First-principles data

## Al8 Ti3 W1 (Amm2, orthorhombic), vanadium-for-Ti substitution (site 2 of 3), substitution level 1/9
DFT-PBE results
remark: doubtful: it includes the strain energy of another functional's geometry
substitution energy E_sub: 0.73 eV

## LiMnVO4 (Cmcm)
DFT-PBEsol results
remark: not the ground state
maximum local spin moment: 3.842 μB